DFT results

| Crystal | Space group | Case | Method | Result |
|---|---|---|---|---|
| zinc-blende aluminum monophosphide | F4̄3m | under uniaxial strain of +3.6% in the [111] direction, other dimensions fixed | PET-OMat-S+D3(BJ) (machine-learned potential) | energy relative to the unstrained structure 13.26 meV/atom; tension-positive uniaxial stress 5.794 GPa |
| Cd₂SSe₄Zn₃ | R3m | biaxial ε_∥ = -3%, (112̄0) plane | PET-OMat-S+D3(BJ) (machine-learned potential) | energy relative to the unstrained structure 13.43 meV/atom; avg. in-plane stress (+ = tension) -2.896 GPa |
| MgO | Fm-3m | +1.5% uniaxial strain along [111], other dimensions held | LDA | energy relative to the unstrained structure 2.364 meV/atom; tension-positive uniaxial stress 5.438 GPa |
| sodium yttrium oxide | P6₃/mmc | +2% strain applied along the [112̄0] axis | PBEsol | energy relative to the unstrained structure 3.418 meV/atom; tension-positive uniaxial stress 3.913 GPa |
| zinc-blende BP | F-43m | -2% uniaxial strain along [110] | optPBE-vdW | energy relative to the unstrained structure 5.814 meV/atom; tension-positive uniaxial stress -7.859 GPa |
| FI₂Y | P6₃/mmc | biaxial ε_∥ = -1.5%, (112̄0) plane | vdW-DF | energy relative to the unstrained structure 1.982 meV/atom; avg. in-plane stress (+ = tension) -0.735 GPa |
| BGa₂InP₄ | R3m | biaxial ε_∥ = +0.5%, (0001) plane | GFN1-xTB (tight binding) | energy relative to the unstrained structure 0.482 meV/atom; avg. in-plane stress (+ = tension) 0.743 GPa |
| Ge₂Si | Imm2 | under uniaxial strain of -4.5% in the [001] direction, other dimensions fixed | PBEsol | energy relative to the unstrained structure 18.48 meV/atom; tension-positive uniaxial stress -6.087 GPa |
| Pt2Mo-type Ni₂V | Immm | biaxial ε_∥ = -2.4%, (001) plane | PET-OMAD-S (machine-learned potential) | energy relative to the unstrained structure 17.91 meV/atom; avg. in-plane stress (+ = tension) -11.18 GPa |
| 6H-carborundum | - | biaxial ε_∥ = -1%, (101̄0) plane | Tersoff (force field) | energy relative to the unstrained structure 3.706 meV/atom; avg. in-plane stress (+ = tension) -5.991 GPa |
| Al3NPAs | P3m1 | -1% uniaxial strain along [1-100] | HSE06 | energy relative to the unstrained structure 1.005 meV/atom; tension-positive uniaxial stress -1.615 GPa |
| Cu₂GeS₂Se | Imm2 | +1% biaxial strain parallel to (001), zero out-of-plane strain | HSE06 | energy relative to the unstrained structure 1.850 meV/atom; avg. in-plane stress (+ = tension) 1.477 GPa |
| CdI2-type hafnium(IV) sulfide | - | +3.6% strain applied along the [11̄00] axis | r²SCAN+rVV10 | energy relative to the unstrained structure 12.45 meV/atom; tension-positive uniaxial stress 4.979 GPa |
| N | C2/c | -1% uniaxial strain along [001] | rev-vdW-DF2 | energy relative to the unstrained structure 0.036 meV/atom; tension-positive uniaxial stress -0.010 GPa |
| open-framework elemental silicon (Si24) | Cmcm | +2.25% shear, axes [010] and [001] | PBEsol | energy relative to the unstrained structure 1.142 meV/atom; shear stress component 0.755 GPa |
| SiGe | P-3m1 | -0.75% biaxial strain in the (0001) plane | TPSS | energy relative to the unstrained structure 4.788 meV/atom; avg. in-plane stress (+ = tension) -1.630 GPa |
| N₂NbY | P6₃/mmc | biaxial ε_∥ = +3%, (0001) plane | r²SCAN | energy relative to the unstrained structure 34.18 meV/atom; avg. in-plane stress (+ = tension) 14.40 GPa |
| hexagonal cadmium(II) selenide | - | +1.5% strain applied along the [112̄0] axis | PET-MAD-S 1.6 (machine-learned potential) | energy relative to the unstrained structure 0.892 meV/atom; tension-positive uniaxial stress 0.651 GPa |
| BaCa₂O₂SrTe₂ | P3m1 | biaxial ε_∥ = +3.6%, (0001) plane | r²SCAN+D4 | energy relative to the unstrained structure 11.79 meV/atom; avg. in-plane stress (+ = tension) 1.686 GPa |
| scheelite-type yttrium vanadate | - | -3% biaxial strain parallel to (100), zero out-of-plane strain | PBEsol | energy relative to the unstrained structure 24.00 meV/atom; avg. in-plane stress (+ = tension) -11.80 GPa |
| Ni2PtAg3Bi6 | R-3 | +1% biaxial strain in the (0001) plane | PET-OMAD-S (machine-learned potential) | energy relative to the unstrained structure 1.516 meV/atom; avg. in-plane stress (+ = tension) 1.092 GPa |
| ScInAlN3 | P3m1 | -1.5% uniaxial strain along [1-100] | PET-MAD-S 1.6 (machine-learned potential) | energy relative to the unstrained structure 2.685 meV/atom; tension-positive uniaxial stress -5.428 GPa |
| Br₂FLa | P6₃/mmc | -0.75% strain applied along the [112̄0] axis | r²SCAN+rVV10 | energy relative to the unstrained structure 0.360 meV/atom; tension-positive uniaxial stress -0.577 GPa |
| L12 Pd₃Pt | - | biaxial ε_∥ = -2%, (001) plane | EAM (force field) | energy relative to the unstrained structure 7.598 meV/atom; avg. in-plane stress (+ = tension) -4.269 GPa |
| Ag₂CdGeSe₂Te₂ | C2 | +0.5% strain applied along the [010] axis | r²SCAN | energy relative to the unstrained structure 0.056 meV/atom; tension-positive uniaxial stress 0.123 GPa |
| CrO₂Sn | P6₃/mmc | biaxial ε_∥ = +0.75%, (112̄0) plane | PET-OMat-S (machine-learned potential) | energy relative to the unstrained structure 1.525 meV/atom; avg. in-plane stress (+ = tension) 2.192 GPa |
| O₈Sr₆Zr | Fm3̄m | +1.5% strain applied along the [111] axis | vdW-DF3-opt2 | energy relative to the unstrained structure 1.611 meV/atom; tension-positive uniaxial stress 2.100 GPa |
| cubic zinc dioxide | - | biaxial ε_∥ = -3%, (001) plane | PBEsol | energy relative to the unstrained structure 15.65 meV/atom; avg. in-plane stress (+ = tension) -9.210 GPa |
| AlInN₂ | R3m | biaxial ε_∥ = +0.8%, (101̄0) plane | PBEsol+D3 | energy relative to the unstrained structure 1.540 meV/atom; avg. in-plane stress (+ = tension) 2.387 GPa |
| lanthanum indium oxide | P6₃/mmc | -3% strain applied along the [112̄0] axis | vdW-DF3-opt1 | energy relative to the unstrained structure 5.988 meV/atom; tension-positive uniaxial stress -4.015 GPa |
| Cl₆InLi₂Na | R3 | biaxial ε_∥ = -1.6%, (101̄0) plane | r²SCAN+D3(BJ) | energy relative to the unstrained structure 1.850 meV/atom; avg. in-plane stress (+ = tension) -0.879 GPa |
| Cs₂H₄Mg | I4/mmm | biaxial ε_∥ = -2.4%, (100) plane | r²SCAN | energy relative to the unstrained structure 2.680 meV/atom; avg. in-plane stress (+ = tension) -0.969 GPa |